First-principles data

AgNbRb2Se4 in Fddd
functional: HSE06 hybrid DFT
computed band-gap energy: 2.6 eV

CdCu2SSnTe3 in Cm
functional: HSE06+D3
computed band-gap energy: 0.9 eV

Ag2HgS2Se2Sn in C2
functional: G0W0 with spin-orbit coupling
computed band-gap energy: 0.6 eV

brucite Mg(OH)2 in P-3m1
functional: HSE06 hybrid DFT
computed band-gap energy: 6.2 eV